Simulation summary

Calculations on TaHfRbO5 (space group C2/m, no. 12) with r2SCAN yield a cell volume per atom of 15.8 Å3/atom.